At the LAK on r2SCAN geometries level, a Ga atom (bonded to 4 O at 1.79 to 2.00 Å) in amorphous In-Ga-Zn oxide (In:Ga:Zn = 1:4:1) (defect-free, quenched sample 3) (remark: such values missed their lab check; a learned potential made the glass) shows a quadrupole interaction constant C_Q of the ⁷¹Ga nucleus of 28.2 MHz.

At the DFT (r2SCAN) level, a Ga atom (bonded to 4 O; 3.91 Å from the defect) at an O vacancy with one H 3.4 Å away (charge -1; as H on metal; the missing O was bonded to 3 In and 1 Ga; the metals nearest to the vacant site are Ga at 1.5 Å, Zn at 1.9 Å, Ga at 2.2 Å, Zn at 3.2 Å and Ga at 3.3 Å) in InGaZnO$_{4}$ with an amorphous structure (remark: such values missed their lab check; a learned potential made the glass; metals trap two of the electrons, and in HSE06 such forms are almost never as stable as charge +1) shows a quadrupole interaction constant C_Q of the ⁷¹Ga nucleus of 21.3 MHz and an EFG asymmetry parameter η of 0.76.

At the DFT (r2SCAN) level, a Ga atom (neighbours O at 1.81, 1.83 and 1.88 Å; H at 1.60 Å; nearest metal Zn at 2.89 Å; 1.53 Å from the defect) at an O vacancy holding two H (charge +2; as one H on metal and a hydroxyl; the missing O was bonded to 2 Ga and 1 Zn; nearest metals Ga at 1.5 Å, Zn at 2.4 Å, Ga at 2.5 Å, Zn at 3.1 Å and Zn at 3.3 Å) in gallium zinc oxide (amorphous, 1 Ga per 1 Zn) (remark: such values missed their lab check; a learned potential made the glass) shows a quadrupole interaction constant C_Q of the ⁷¹Ga nucleus of -10.2 MHz and an EFG asymmetry parameter η of 0.81.

According to DFT (r2SCAN), a Ga atom (bonded to 4 O; 3.78 Å from the defect) at an O vacancy holding one H (charge +1; as H on metal; the missing O was bonded to 1 In and 2 Zn; nearest metals Zn at 1.7 Å, Zn at 1.7 Å, Zn at 2.8 Å, In at 3.0 Å and In at 3.3 Å) in a-InGaZnO (In:Ga:Zn = 1:1:4) (remark: such values missed their lab check; a learned potential made the glass; includes a lasting rearrangement of the glass) has a quadrupole interaction constant C_Q of the ⁷¹Ga nucleus of 16.8 MHz and an EFG asymmetry parameter η of 0.47.

According to HSE06 on r2SCAN geometries, a Ga atom (bonded to 4 O and 1 H; to 5 O without the defect; 1.75 Å from the defect) at an O vacancy holding one H (charge -1; as H on metal; the missing O was bonded to 3 Ga; nearest metals Ga at 1.7 Å, Ga at 1.8 Å, Ga at 2.2 Å, In at 3.2 Å and Ga at 3.4 Å) in indium gallium oxide (amorphous, 1 In per 5 Ga) (remark: such values missed their lab check; a learned potential made the glass; metals trap two of the electrons, and in HSE06 such forms are almost never as stable as charge +1) has a quadrupole interaction constant C_Q of the ⁷¹Ga nucleus of 7.8 MHz.

According to HSE06 on r2SCAN geometries, a Ga atom (bonded to 5 O; 3.94 Å from the defect) at an O vacancy (charge 0; the missing O was bonded to 1 In, 1 Ga and 1 Zn; nearest metals In at 1.8 Å, Ga at 2.0 Å, Zn at 2.2 Å, In at 3.3 Å and In at 3.5 Å) in a-InGaZnO (In:Ga:Zn = 2:3:1) (remark: such values missed their lab check; a learned potential made the glass; includes a lasting rearrangement of the glass) has a quadrupole interaction constant C_Q of the ⁷¹Ga nucleus of -22.9 MHz.

According to LAK on r2SCAN geometries, a Ga atom (bonded to 4 O; 3.70 Å from the defect) at an O vacancy holding one H (charge -1; as H on metal; the missing O was bonded to 3 Ga; nearest metals Ga at 1.9 Å, Ga at 2.1 Å, Ga at 2.4 Å, Ga at 2.7 Å and Ga at 3.4 Å) in indium gallium oxide (amorphous, 1 In per 2 Ga) (remark: such values missed their lab check; a learned potential made the glass; it may ionize in a larger cell; metals trap two of the electrons, and in HSE06 such forms are almost never as stable as charge +1) has a quadrupole interaction constant C_Q of the ⁷¹Ga nucleus of -11.3 MHz.

At the HSE06 on r2SCAN geometries level, a Ga atom (bonded to 5 O; 2.67 Å from the defect) at interstitial H (charge -1; as a hydroxyl; nearest metals In at 2.5 Å, Ga at 2.7 Å, In at 2.8 Å, In at 2.8 Å and In at 3.1 Å) in amorphous In-Ga oxide (In:Ga = 3:1) (remark: such values missed their lab check; a learned potential made the glass; metals trap two of the electrons, and in HSE06 such forms are almost never as stable as charge +1) shows a quadrupole interaction constant C_Q of the ⁷¹Ga nucleus of 23.2 MHz.

According to LAK on r2SCAN geometries, a Ga atom (bonded to 4 O; 3.96 Å from the defect) at an O vacancy (charge 0; the missing O was bonded to 3 In and 1 Zn; nearest metals In at 1.9 Å, In at 2.2 Å, Zn at 2.5 Å, In at 2.6 Å and Ga at 3.2 Å) in amorphous In-Ga-Zn oxide (In:Ga:Zn = 4:1:1) (remark: such values missed their lab check; a learned potential made the glass) has a quadrupole interaction constant C_Q of the ⁷¹Ga nucleus of 22.3 MHz.

At the LAK on r2SCAN geometries level, a Ga atom (bonded to 4 O; 3.74 Å from the defect) at an O vacancy holding one H (charge +1; as H on metal; the missing O was bonded to 2 Ga and 2 Zn; nearest metals Zn at 1.8 Å, Ga at 1.9 Å, Ga at 2.4 Å, Zn at 2.4 Å and Ga at 3.5 Å) in a-InGaZnO (In:Ga:Zn = 1:3:6) (remark: such values missed their lab check; a learned potential made the glass) shows a quadrupole interaction constant C_Q of the ⁷¹Ga nucleus of 17.2 MHz.

At the LAK on r2SCAN geometries level, a Ga atom (bonded to 4 O; 3.42 Å from the defect) at an O vacancy (charge 0; the missing O was bonded to 3 Ga; nearest metals Ga at 1.5 Å, Ga at 1.6 Å, Ga at 2.3 Å, Ga at 3.4 Å and Ga at 3.4 Å) in amorphous Ga-Zn oxide (Ga:Zn = 5:1) (remark: such values missed their lab check; a learned potential made the glass) shows a quadrupole interaction constant C_Q of the ⁷¹Ga nucleus of 16.5 MHz.

At the LAK on r2SCAN geometries level, a Ga atom (bonded to 5 O; 3.99 Å from the defect) at an O vacancy (charge 0; the missing O was bonded to 3 In and 1 Ga; nearest metals In at 2.0 Å, In at 2.1 Å, In at 2.1 Å, Ga at 2.3 Å and Ga at 4.0 Å) in indium gallium oxide (amorphous, 2 In per 1 Ga) (remark: such values missed their lab check; a learned potential made the glass; it may ionize in a larger cell) shows a quadrupole interaction constant C_Q of the ⁷¹Ga nucleus of -12.2 MHz.